First-principles data

When a (100)-oriented Ba₆TeSe₂S₃ surface (C2/m, no. 12) (top layer Ba₂TeS, then BaSeS, from the bulk band edges) is calculated with DFT-HSE06, the ionization potential is 4.88 eV. We ran DFT-r2SCAN on a (100)-oriented Mn surface (P4₁32, no. 213) (top layer 2 Mn, then Mn) and found that its sphere-integrated magnetic moment of the topmost manganese atoms is 4.02 μ_B. When a (001)-oriented CrO₂F₂ surface (P2₁/c, no. 14) (top layer F, then O) is calculated with r2SCAN+rVV10, the energy of filled surface states above the top of the valence band is 0.12 eV and the mean of the two principal surface stresses (tension positive) is -0.2 N/m. We ran r2SCAN with HSE06 band edges on O on P's site in HgPbP14 (Pnma) (site 8d at 0.14 0.05 0.14, in the growth that favours it most) and found that its energy of defect formation with the Fermi level at the gap centre is 1.53 eV. We ran DFT-r2SCAN on CeSi2P6 (Cmc21) and found that its nearest-neighbour bond length d(Si–P) is 2.18 Å, its minimum P–P interatomic distance is 2.19 Å and its nearest-neighbour bond length d(Ce–P) is 2.92 Å. We ran r2SCAN with HSE06 band edges on Mg at the Na position in NaRhZrO₄ (Imma, no. 74) (under the most favorable growth conditions for the defect) and found that its energy of formation for net charge +1 with the electron chemical potential at the VBM is -1.14 eV and its energy of formation for net charge 0 with the electron chemical potential at the VBM is 0.82 eV. We ran DFT-r2SCAN on a (0001)-oriented Tb₃Mn₃Ga₂Si surface (P-62m, no. 189) (top layer Tb₃Si, then Mn₃Ga₂ and, on the other side, top layer Mn₃Ga₂, then Tb₃Si) and found that its mean surface energy γ is 1.53 J/m² and its average of the principal surface stresses (mean of both faces, tension positive) is 0.7 N/m. We ran r2SCAN with HSE06 band edges on N at the O position in Sr₂CaO₃ (P-3m1, no. 164) (2d position, fractional coordinates 1/3, 2/3, 0.85) and found that its no-phonon line energy for hole trapping by the defect in charge state -1 is 2.54 eV, its relaxation energy for hole capture in charge state -1 is 0.92 eV, its ⟨ħω⟩ (h⁺ capture, initial q = -1) is 46 meV, its lower limit of the Huang-Rhys parameter for hole capture at q = -1 is 20.0, its classical NMP hole-capture barrier (initial charge state -1) is 0.71 eV and its E_em (radiative h⁺ capture, initial charge -1) is 1.62 eV. When the (110) surface of Co3B (Pnma) (ending in CoB over 4 Co) is calculated with DFT-r2SCAN, the sphere-integrated magnetic moment of the topmost cobalt atoms is 1.81 μ_B. We ran DFT-r2SCAN on the (110) surface of BaPt2Sb2 (C2/m) (ending in Sb over BaPtSb) and found that its surface relaxation Δz of the outer Sb atoms (relative to the slab center, outward positive) is -0.02 Å. We ran DFT-r2SCAN on a (111)-oriented tetragonal MnCuAs surface (top layer As, then Mn) and found that its γ_surf is 0.66 J/m². We ran DFT-r2SCAN on a (0001)-oriented Ta₂GaC MAX phase surface (top layer Ta, then C) and found that its work function is 4.98 eV. When a S vacancy in HgBeS₂ (I-42d, no. 122) (under the most favorable growth conditions for the defect) is calculated with r2SCAN with HSE06 band edges (remark: further charges may be stable), the energy of defect formation with the Fermi level at the gap centre is 1.32 eV. When a (110)-oriented Pt₃Ga surface (I4/mcm, no. 140) (top layer half a plane of Pt, then Pt) is calculated with DFT-r2SCAN, the mean of the two principal surface stresses (tension positive) is 1.2 N/m. We ran r2SCAN+rVV10 on PbAc₂Br₈ (C2/m, no. 12) and found that its energy cost of exfoliation per unit area (ΔE_exf) is 11.7 meV/Å², its exfoliation energy is 64 meV atom⁻¹ and its monolayer ionization potential is 7.05 eV. When a (100)-oriented Ge₂SiO₆ surface (C2/c, no. 15) (top layer half a plane of Ge₂O₂, then 2 O, from the bulk band edges) is calculated with DFT-r2SCAN, the ionization potential is 7.99 eV. When interstitial H in IrSbAs (P2₁/c, no. 14) (under the most favorable growth conditions for the defect) is calculated with r2SCAN with HSE06 band edges, the energy of defect formation with the Fermi level at the gap centre is 1.64 eV. We ran r2SCAN+rVV10 on the (001) surface of CdSnAs2 (P-4m2) (ending in half a plane of Cd over As) and found that its surface relaxation Δz of the outer Cd atoms (relative to the slab center, outward positive) is -1.13 Å. When a (100)-oriented L12 YPt₃ surface (top layer half a plane of Pt, then YPt) is calculated with DFT-r2SCAN, the surface relaxation Δz of the outer Pt atoms (relative to the slab center, outward positive) is -0.23 Å. We ran r2SCAN+U on a random alloy of VRhO3 (R-3c) and found that its average magnitude of the local V spin moment (atomic spheres) is 1.47 μ_B. We ran r2SCAN+rVV10 on the (100) surface of C8H14N2O9Sr (C2/c) (ending in half a plane of SrO over H) and found that its mean of the two principal surface stresses (tension positive) is 0.3 N/m. We ran DFT-r2SCAN on the Hf-Ga pair (Hf_Al–Ga_Al) in AlN and found that its relative energy of the most stable configuration found at 4.37 Å separation (q = +1, closest pair set to zero) is -0.01 eV. When a Zn antisite on the Au site in ZnAu₂F₈ (P2₁/c, no. 14) (under the most favorable growth conditions for the defect) is calculated with r2SCAN with HSE06 band edges (remark: further charges may be stable), the energy of defect formation with the Fermi level at the gap centre is 1.32 eV. When a (110)-oriented Sc₄TiN₄ surface (I4/m, no. 87) (top layer ScN, then N) is calculated with DFT-r2SCAN, the work function is 2.35 eV. We ran DFT-HSE06 on a (101)-oriented BaLa₂PtO₅ surface (P4/mbm, no. 127) (top layer La, then 2 O, from the bulk band edges) and found that its ionization potential is 4.49 eV. When Cl at the O position in SrZn₂O₃ (Immm, no. 71) (Wyck. 2c, x/a = 0.5, y/b = 0.5, z/c = 0) is calculated with DFT-HSE06, the transition level ε(+1/0) measured from the VBM is 2.97 eV and the transition level ε(+1/0) measured down from the CBM is 0.01 eV. We ran r2SCAN+rVV10 with HSE06 band edges on Li at the Ca position in Ca₂MgAs₂ (Cmc2₁, no. 36) (Wyckoff site 4a, x = 0, y = 0.03, z = 0) and found that its transition level ε(0/-1) measured from the VBM is 0.04 eV and its transition level ε(0/-1) measured down from the CBM is 1.86 eV. We ran r2SCAN with HSE06 band edges on Al on Ga's site in Ga3AlP4 (I-42m) (site 2a at 0 0 0, in the growth that favours it most) and found that its energy of formation for net charge 0 with the electron chemical potential at the VBM is -0.01 eV. When Cu at the Ge position in zinc-blende GeSi (under the most favorable growth conditions for the defect) is calculated with r2SCAN with HSE06 band edges (remark: further charges may be stable), the energy of formation for net charge 0 with the electron chemical potential at the VBM is 2.47 eV, the energy of formation for net charge -1 with the electron chemical potential at the VBM is 2.50 eV, the energy of formation for net charge -2 with the electron chemical potential at the VBM is 3.33 eV and the energy of formation for net charge -3 with the electron chemical potential at the VBM is 4.53 eV. We ran r2SCAN with HSE06 band edges on Si at the Hf position in HfO₂ (Pca2₁, no. 29) (remark: further charges may be stable) and found that its full width at half maximum of the emission band at room temperature for hole capture at charge -1 is 0.87 eV. When a Si antisite on the Cu site in stannite-type Cu₂CdSiTe₄ is calculated with r2SCAN+rVV10 with HSE06 band edges, the full width at half maximum of the emission band at room temperature for hole capture at charge 0 is 0.21 eV. We ran r2SCAN+rVV10 on a (01-13)-oriented Sb₂Te₃ surface (P-3m1, no. 164) (top layer Te, then Sb, from the bulk band edges) and found that its ionization potential is 4.62 eV.